Simulation summary

At the r²SCAN on HSE06 geometries level, a Ba-for-Zr substitution in monoclinic ZrO$_2$ (charge -1, spin 1/2, about C1 symmetry, nucleus: Zr with 7 O at 1.99 to 2.36 Å, 2.29 Å from the atom with the most spin) (remark: this charge is never the stable one; the isotropic part lacks core polarization; in a test radical the isotropic part was over 25% off the all-electron value) shows a ⁹¹Zr dipolar hyperfine term T (A∥ = a$_{iso}$ + 2T) of -0.40 MHz.